DFT results

When CaP$_{2}$ (P2$_{1}$/c) is calculated with r²SCAN + SOC (remark: The undoped crystal's own electrons and holes change the coefficient by 10 μV/K or more up to 10¹⁸ per cm³ at 900 K, and the second set's often at heavier doping and lower temperature too. Those values hang on the gap, and on giving electrons and holes the same relaxation time. r2SCAN usually makes a gap too narrow. HSE06 gives these bands a gap of 1.52 eV), the thermoelectric power of the undoped crystal at 600 K is 77 uV/K and the thermoelectric power of the undoped crystal at 900 K is 26 uV/K.
We ran r²SCAN on HgZnS$_{2}$ (Pmc2$_{1}$) and found that its maximum longitudinal piezoelectric stress coefficient is 0.46 C m⁻², its max. longitudinal piezo coefficient d is 7.2 pC/N, its maximum shear piezoelectric coefficient d is 14.2 pC/N, its abs(d$_{h}$) is 1.7 pC/N, its largest longitudinal open-circuit electric field per unit uniaxial stress is 54.4 mV m/N and its maximum k_t² is 1.4 %.
We ran r²SCAN + SOC on holes in Cu3VSeS3 (R3m) (remark: The undoped crystal's own electrons and holes change the coefficient by 10 μV/K or more up to 10¹⁸ per cm³ at 900 K, and the second set's often at heavier doping and lower temperature too. Those values hang on the gap, and on giving electrons and holes the same relaxation time. r2SCAN usually makes a gap too narrow. HSE06 gives these bands a gap of 1.88 eV) and found that its thermopower S with 1e+18 carriers/cm³ at 300 K is 564 uV/K, its thermopower S with 1e+19 carriers/cm³ at 300 K is 368 uV/K, its thermopower S with 1e+20 carriers/cm³ at 300 K is 192 uV/K and its thermopower S with 1e+21 carriers/cm³ at 300 K is 72 uV/K.
We ran HSE06 + SOC on p-type transport in Ga$_{4}$GeSb$_{2}$Se (I$\bar{4}$2m) and found that its maximum power factor divided by relaxation time at 300 K with a Seebeck coefficient magnitude of at least 100 μV/K is 5.0 ×10¹⁰ W/(m K² s), its maximum power factor divided by relaxation time at 600 K with a Seebeck coefficient magnitude of at least 100 μV/K is 21 ×10¹⁰ W/(m K² s) and its maximum power factor divided by relaxation time at 900 K with a Seebeck coefficient magnitude of at least 100 μV/K is 45 ×10¹⁰ W/(m K² s).
When orthorhombic CuS (Cmcm) is calculated with r²SCAN, the mean force-constant self-term for Cu is 84 N/m and the mean force-constant self-term for S is 163 N/m.
We ran r²SCAN+U on ZnMnAsO6 (P-31c) (at 600 K) and found that its upper cut-off frequency enclosing 50% of the integrated spectral thermal conductivity κ(ω) for 100 nm grains is 90 cm^-1 and its upper cut-off frequency enclosing 90% of the integrated spectral thermal conductivity κ(ω) for 100 nm grains is 327 cm^-1.
When Mg$_{2}$MnSbO$_{6}$ (P1) is calculated with r²SCAN+U and HSE06, the strongest infrared line wavenumber is 496 cm^-1, the band strength A of the most intense IR absorption is 1150 km/mol, the total intensity of the IR-active modes is 7684 km/mol and the highest polar longitudinal optical phonon frequency is 771 cm^-1.
When BiGaO$_{3}$ (P4mm) is calculated with r²SCAN, the spontaneous polarisation is 152 μC cm⁻², the upper-bound estimate of the polarization reversal barrier E$_{b}$ is 184 meV/atom, the upper bound on the polar well depth is 184 meV/atom, the intrinsic coercive field E$_{c}$ (upper bound) is 32.4 MV/cm and the excess energy of the non-polar reference phase over the polar crystal is 184 meV/atom.